First-principles data

* Ni₃Cu intermetallic [R-3m]: PBEsol+DMFT largest long-lived d-shell local moment in the paramagnetic state 0.325 Bohr magnetons, maximum short-time (τ = 0) d-shell moment 1.041 Bohr magnetons, m*/m_band 2.199
* LaRhSi2 [C2/c], Ba substituting for La, 1 in 8: vdW-DF2 average DOS within approximately ±0.4 eV of the Fermi level 0.557 states/eV per atom
* Zn₂Ca₂SiGe [P-6m2], (11-20) surface plane, t_film = 8.4 Å: MGGAC calculated direct gap Eg,dir 0.740 eV
* In2GaAl2As5 [C2]: SevenNet-0 (machine-learned potential) (remark: without LO-TO splitting) highest Γ-point phonon frequency 299 1/cm
* Cd₃Se₂Te [Imm2], (010) surface plane, t_film = 13.2 Å: HSE06 hybrid DFT mean distance to the closest neighbouring atom 2.651 Å, separation of the film's two opposite outermost atomic planes 11.48 Å, minimum distance between any two atoms 2.600 Å
* Ag₂Al intermetallic [P4/nmm]: r2SCAN meta-GGA a-axis length 2.883 Å, lattice constant c 12.14 Å
* LaNi2Pt2Ga6 [Amm2]: DFT (PBEsol) enthalpy of formation -0.7 eV/atom
* Rb2RhCo2S4 [Fmmm], (110) surface, 9.8 Å film: r2SCAN meta-GGA surface energy per unit area 0.8 J/m2
* uranium dodecaboride [Fm-3m], (001) surface plane, t_film = 11.1 Å: MS-PBEl work function φ 4.9 eV [observed: UB12 (Fm-3m): work function 2.89 eV (thermionic emission)]
* HfV₈Mo₃ intermetallic [P3m1], neutral vacancy on the vanadium sublattice (v_V) (site 1 of 4), relative to the pure elements, supercell of 36 atoms: r2SCAN meta-GGA ΔEf 2.8 eV
* AgAuPdSn intermetallic [F-43m], (110) surface plane, t_film = 18.4 Å: HSE06 hybrid DFT work function φ 4.5 eV
* magnesium cadmium zinc sulfide (MgCd₂Zn₂S₅) [Imm2], (010) surface plane, t_film = 7.9 Å: HSE06 hybrid DFT surface energy per unit area 0.5 J/m2